bismoclite (BiOCl) | rev-vdW-DF2 | crystal density: 7.64 g/cm³ | signed distance to the hull of all other phases (positive above): -140 meV per atom [experiment: density 7.72 g/cm³ (288 K)]
MgCeF6 (P42/m) | r2SCAN | crystal density: 4.68 g/cm³ | signed distance to the hull of all other phases (positive above): 36 meV per atom | cohesive energy E_c: 5.26 eV atom⁻¹
PbBiO2F (P4/nmm) | optB86b-vdW | crystal density: 9.55 g/cm³
InNb2TiB4 (P-6m2) | PBE | crystal density: 6.95 g/cm³ | signed distance to the hull of all other phases (positive above): 63 meV per atom | cohesive energy E_c: 6.56 eV atom⁻¹ | total density of states (TDOS) at E_F: 0.28 per eV per atom